DFT results

isolated slab with 6 metal-atom layers built from bulk P42/nmc ZrO₂ in the (101) orientation, indexing cell 3.6 × 3.6 × 5.2 Å, adsorbates: none, defects per 45 Å² cell: 2 In_Zr and 1 V_O, dopant location: middle layers
functional: one-shot HSE06 on r2SCAN+rVV10 orbitals and geometries
remark: not checked against measurements; the doped film is only metastable; includes a rearrangement of a face
energy of solution per In ion, bixbyite In₂O₃ taken up, monoclinic ZrO₂ given off: 0.624 eV per In

polar o-phase (Pca21) HfO₂ (100) film with 6 layers of metal ions and vacuum on both sides, 2 In_Hf (2nd cation layer) + 1 V_O per 1×2 cell, cell area 51 Å², clean slab, polar axis ∥ [001]
functional: r2SCAN+rVV10
remark: not checked against measurements
energy of solution per In ion, bixbyite In₂O₃ taken up, monoclinic HfO₂ given off: 0.720 eV per In
E_vac offset change vs. undoped film (dopant-side face − far face): -0.38 eV